First-principles data

[B3LYP-D4/C-PCM] first intermediate in the aqueous cleavage of the Si-Si bond of SiH2(NH2)-SiH3 (a cluster model of silicon-rich nitride) by OH⁻, 3 further explicit waters, etchant at 1 mol/L, associative path; at this point: adduct: Si–Si_LG distance (LG: leaving group) = 2.367 angstrom, silicon–oxygen distance in the new bond = 1.868 angstrom, angle θ between the newly formed bond and the bond to the leaving group (LG) = 94 deg
[B3LYP-D4/C-PCM] second transition structure for HO2⁻ oxidation of the Si-Si bond in water, SiF3-SiH2F cluster model of silicon, 3 further explicit waters, etchant at 1 mol/L, multistep oxidation; at this point: Si-O forms, Si-O breaks and H transfer: Si–Si_LG distance (LG: leaving group) = 2.378 angstrom, unsigned wavenumber of the imaginary mode = 590 cm⁻¹
[B3LYP-D4/C-PCM] the second intermediate in the aqueous cleavage of the Si-Si bond of SiF3-SiH3 (a cluster model of silicon) by F⁻ with NH4⁺, 3 further explicit waters, etchant at 1 mol/L, its parts already together, associative path; at this point: adduct: Si–Si_LG distance (LG: leaving group) = 2.379 angstrom, silicon–oxygen distance in the new bond = 2.037 angstrom, angle θ between the newly formed bond and the bond to the leaving group (LG) = 86 deg
[B3LYP-D4/C-PCM] second transition state in the aqueous cleavage of the Si-Si bond of Si(OH)F-Si on an edge of a ten-atom cage cut from silicon and capped with H, as on a (100) face (a cluster model of silicon) by HF with H3O⁺, 3 further explicit waters, etchant at 1 mol/L, its parts already together, associative path; at this point: Si-Si breaks and H transfer: Si–Si_LG distance (LG: leaving group) = 3.513 angstrom, unsigned wavenumber of the imaginary mode = 53 cm⁻¹
[B3LYP-D4/C-PCM] third transition state in the aqueous cleavage of the Si-Si bond of Si(SiH3)(OH)2-SiH3 (a cluster model of silicon) by HF, 6 further explicit waters, etchant at 1 mol/L, associative path; at this point: H transfer: Si–Si_LG distance (LG: leaving group) = 4.170 angstrom, unsigned wavenumber of the imaginary mode = 484 cm⁻¹
[B3LYP-D4/C-PCM] third intermediate in the aqueous cleavage of the Si-Si bond of SiH2(OH)-SiH3 (a cluster model of silicon) by HF2⁻ with NH4⁺, 3 further explicit waters, etchant at 1 mol/L, its parts already together, associative path; at this point: with the bond broken and a new group on the center: Si–Si_LG distance (LG: leaving group) = 4.494 angstrom
[B3LYP-D4/C-PCM] the second intermediate in the aqueous cleavage of the Si-Si bond of SiHF2-SiH3 (a cluster model of silicon) by NH2O⁻, 3 further explicit waters, etchant at 1 mol/L, associative path; at this point: adduct: Si–Si_LG distance (LG: leaving group) = 2.400 angstrom
[B3LYP-D4/C-PCM] TS2, oxidation of Si-Si by H2O2 in water, cluster Si(SiH3)F2-SiH3 (silicon model), 2 further explicit waters, etchant at 1 mol/L, multistep oxidation; at this point: Si-O forms, Si-Si breaks, O-O breaks and 2 H transfers: Si–Si_LG distance (LG: leaving group) = 2.425 angstrom, unsigned wavenumber of the imaginary mode = 441 cm⁻¹
[B3LYP-D4/C-PCM] second intermediate in the aqueous cleavage of the Si-Si bond of Si(OH)2-Si on an edge of a ten-atom cage cut from silicon and capped with H, as on a (100) face (a cluster model of silicon) by F⁻ with NH4⁺, 3 further explicit waters, etchant at 1 mol/L, its parts already together, associative path; at this point: with the bond broken and a new group on the center: Si–Si_LG distance (LG: leaving group) = 4.115 angstrom, silicon–fluorine distance in the new bond = 1.631 angstrom, angle θ between the newly formed bond and the bond to the leaving group (LG) = 146 deg
[B3LYP-D4/C-PCM] the second transition state in the aqueous cleavage of the Si-Si bond of SiH2-SiH2 in the ring SiH2(SiH2)5 (a cluster model of amorphous silicon) by HF, 3 further explicit waters, etchant at 1 mol/L, associative path; at this point: Si-Si breaks and H transfer: Si–Si_LG distance (LG: leaving group) = 3.463 angstrom, unsigned wavenumber of the imaginary mode = 689 cm⁻¹
[ωB97X-D3(BJ)] gas-phase silylation reaction RuCl4 + Si2Cl6 → Ru(SiCl3)Cl3 + SiCl4: reacting Si–Si bond distance in reactant 2 = 2.31 angstrom, Mayer bond order (MBO) of the second reactant's reacting Si–Si bond = 0.90, Hirshfeld charge of the reacting Si atom in the second reactant = 0.24 e
[B3LYP-D4/C-PCM] the fourth transition state in the aqueous cleavage of the Si-Si bond of SiH2(NH2)-SiH3 (a cluster model of silicon-rich nitride) by HF, 3 further explicit waters, etchant at 1 mol/L, associative path; at this point: 2 H transfers: Si–Si_LG distance (LG: leaving group) = 4.176 angstrom, unsigned wavenumber of the imaginary mode = 927 cm⁻¹
[B3LYP-D4/C-PCM] first intermediate formed when F⁻ cleaves the Si-Si bond of SiH(SiH3)2-SiH3 (a cluster model of silicon) in aqueous solution, 2 further explicit waters, etchant at 1 mol/L, associative path; at this point: adduct: Si–Si_LG distance (LG: leaving group) = 2.341 angstrom, silicon–fluorine distance in the new bond = 1.886 angstrom, angle θ between the newly formed bond and the bond to the leaving group (LG) = 92 deg
[B3LYP-D4/C-PCM] second transition state in the aqueous oxidation of the Si-Si bond of SiH(SiH3)(OH)-SiH3 (a cluster model of silicon) by H2O2 with F⁻, 3 further explicit waters, etchant at 1 mol/L, its parts already together, multistep oxidation; at this point: Si-O forms, Si-Si breaks, O-O breaks and H transfer: Si–Si_LG distance (LG: leaving group) = 2.507 angstrom, unsigned wavenumber of the imaginary mode = 427 cm⁻¹
[B3LYP-D4/C-PCM] SiF3-Si(SiH3)2GeH3 dissolved in water, before any attack on the bond shown by the dash: Si–Si_LG distance (LG: leaving group) = 2.313 angstrom
[B3LYP-D4/C-PCM] second transition state in the aqueous cleavage of the Si-Si bond of SiHF2-SiH3 (a cluster model of silicon) by F⁻ with NH4⁺, 3 further explicit waters, etchant at 1 mol/L, its parts already together, associative path; at this point: Si-Si breaks: Si–Si_LG distance (LG: leaving group) = 3.167 angstrom, unsigned wavenumber of the imaginary mode = 107 cm⁻¹
[B3LYP-D4/C-PCM] the first transition state in the aqueous oxidation of the Si-Si bond of SiHF-Si on an edge of a ten-atom cage cut from silicon and capped with H, as on a (100) face (a cluster model of silicon) by ClO⁻, 3 further explicit waters, etchant at 1 mol/L, multistep oxidation; at this point: Si-O forms: Si–Si_LG distance (LG: leaving group) = 2.342 angstrom, unsigned wavenumber of the imaginary mode = 40 cm⁻¹, length of the partially formed Si-O bond = 2.677 angstrom, bond angle between the attacking and departing groups = 88 deg
[B3LYP-D4/C-PCM] third transition state, OH⁻(aq) cleavage of Si-Si in SiH(SiH3)2-SiH3 (cluster model of Si), 1 further explicit water, etchant at 1 mol/L, associative path; at this point: H transfer: Si–Si_LG distance (LG: leaving group) = 4.013 angstrom, unsigned wavenumber of the imaginary mode = 1020 cm⁻¹
[B3LYP-D4/C-PCM] fourth transition state in the aqueous cleavage of the Si-Si bond of SiH3-SiH3 (a cluster model of silicon) by F⁻, 4 further explicit waters, etchant at 1 mol/L, associative path; at this point: H transfer: Si–Si_LG distance (LG: leaving group) = 4.304 angstrom, unsigned wavenumber of the imaginary mode = 926 cm⁻¹